First-principles data

When Mn₁₂Ge₂SnSi (space group Fm3̄) is calculated with r²SCAN, the calculated density is 6.480 g/cm³, the mean distance to the closest neighbouring atom is 2.554 Å, the a is 9.916 Å, the mean Si–neighbor distance (12 nearest neighbors) is 2.699 Å and the mean Sn–neighbor distance (12 nearest neighbors) is 2.846 Å. When Sn₂Au₈SiGeSb₄ (space group C2/m) is calculated with PBEsol, the calculated density is 11.64 g/cm³, the mean distance to the closest neighbouring atom is 2.690 Å, the a is 11.12 Å, the cell parameter along the b axis is 11.09 Å, the c lattice constant is 7.635 Å and the lattice angle β of the conventional cell is 133.3 degrees. We ran PBEsol on ZnCdMg₂Te₄ (space group Cm) and found that its calculated density is 4.750 g/cm³, its mean distance to the closest neighbouring atom is 2.713 Å, its a is 16.66 Å, its cell parameter along the b axis is 4.487 Å, its c lattice constant is 7.785 Å and its lattice angle β of the conventional cell is 117.7 degrees. When SnSc₂GeSb₂Te₈ (space group Pm) is calculated with r2SCAN+rVV10, the calculated density is 5.966 g/cm³, the mean distance to the closest neighbouring atom is 2.933 Å, the a is 7.361 Å, the cell parameter along the b axis is 4.243 Å, the c lattice constant is 13.99 Å and the lattice angle β of the conventional cell is 100.0 degrees. When LaBaAs (space group Fmmm) is calculated with r²SCAN, the calculated density is 5.784 g/cm³, the mean distance to the closest neighbouring atom is 3.292 Å and the mean As–neighbor distance (9 nearest neighbors) is 3.390 Å. We ran HSE06 on Rb2InBr5 (space group P4/mmm) and found that its calculated density is 3.525 g/cm³, its mean distance to the closest neighbouring atom is 2.957 Å, its a is 7.696 Å, its c lattice constant is 5.450 Å and its mean Rb–neighbor distance (10 nearest neighbors) is 3.851 Å. When Mg₄Hg₃SnS₆Te₂ (space group I4mm) is calculated with r²SCAN, the calculated density is 5.583 g/cm³, the mean distance to the closest neighbouring atom is 2.630 Å, the a is 5.299 Å, the c lattice constant is 26.80 Å, the mean Hg–neighbor distance (4 nearest neighbors) is 2.730 Å and the mean Sn–neighbor distance (4 nearest neighbors) is 2.974 Å. When Zn₂Cd₃MgTe₆ (space group Cm) is calculated with HSE06, the calculated density is 5.299 g/cm³, the mean distance to the closest neighbouring atom is 2.730 Å, the a is 23.50 Å, the cell parameter along the b axis is 4.514 Å, the c lattice constant is 7.430 Å and the lattice angle β of the conventional cell is 90.02 degrees. We ran HSE06 on Tl₂RbClBr₂ (space group Cm) and found that its calculated density is 4.992 g/cm³, its mean distance to the closest neighbouring atom is 3.326 Å, its a is 24.74 Å, its cell parameter along the b axis is 4.768 Å, its c lattice constant is 8.251 Å and its lattice angle β of the conventional cell is 109.5 degrees. We ran r²SCAN on Al₂Hg₂Au₃AgSc₈ (space group Cm) and found that its calculated density is 7.831 g/cm³, its mean distance to the closest neighbouring atom is 2.863 Å, its a is 16.26 Å, its cell parameter along the b axis is 4.817 Å, its c lattice constant is 8.322 Å and its lattice angle β of the conventional cell is 99.92 degrees. We ran r²SCAN on Ag2Au2GeSb3 (space group P4/mmm) and found that its calculated density is 9.642 g/cm³, its mean distance to the closest neighbouring atom is 2.821 Å, its a is 5.642 Å, its c lattice constant is 5.668 Å, its mean Au–neighbor distance (6 nearest neighbors) is 2.825 Å and its mean Ag–neighbor distance (6 nearest neighbors) is 2.825 Å. When In₂Lu₆O (space group Fm3̄m) is calculated with r²SCAN, the calculated density is 10.32 g/cm³, the mean distance to the closest neighbouring atom is 2.565 Å, the a is 9.411 Å and the mean nearest-neighbour (NN) separation for lutetium is 2.348 Å. When Ti₁₂C₃ON₂ (space group Cmm2) is calculated with r²SCAN, the calculated density is 4.770 g/cm³, the mean distance to the closest neighbouring atom is 2.079 Å, the a is 7.029 Å, the cell parameter along the b axis is 7.036 Å, the c lattice constant is 9.214 Å and the mean C–neighbor distance (6 nearest neighbors) is 2.104 Å. When Al₃ScBa₆O₁₂ (space group Amm2) is calculated with r²SCAN, the calculated density is 5.648 g/cm³, the mean distance to the closest neighbouring atom is 2.131 Å, the a is 5.566 Å, the cell parameter along the b axis is 5.567 Å, the c lattice constant is 21.67 Å and the mean Al–neighbor distance (5 nearest neighbors) is 1.937 Å. We ran r2SCAN+D3(BJ) on Zr₃SSe₃Te₂ (space group Cm) and found that its calculated density is 5.428 g/cm³, its mean distance to the closest neighbouring atom is 2.688 Å, its a is 14.26 Å, its cell parameter along the b axis is 3.839 Å, its c lattice constant is 9.324 Å and its lattice angle β of the conventional cell is 106.9 degrees. When Ta2NbSe6H3 (space group Cm) is calculated with HSE06+D3, the calculated density is 7.691 g/cm³, the mean distance to the closest neighbouring atom is 2.286 Å, the a is 5.880 Å, the cell parameter along the b axis is 10.18 Å, the c lattice constant is 7.000 Å and the lattice angle β of the conventional cell is 106.3 degrees.